Crystal  Space group  System  Functional  Remark  Result
SrCaHf2O6  Fm-3m  -  AM05  doubtful  orientationally averaged effective hole mass (harmonic average) 1.226 m0
Sc3GaN4  C2/m  -  DFT (PBEsol)  -  electron band mass 0.32 m0
Ca2SrP2O8  R-3m  +1.2% uniaxial strain along [0001]  DFT (PBEsol)  doubtful  orientationally averaged effective hole mass (harmonic average) 1.885 m0
GeSiCSn  R3m  uniaxial strain ε = +2% along [0001]  DFT (PBE)  -  D(E) averaged from about 0.2 eV below to about 0.2 eV above E_F 0.060 states/eV per atom; E_strained − E_unstrained 4.404 meV per atom; σ_uniaxial (tensile > 0) 3.743 GPa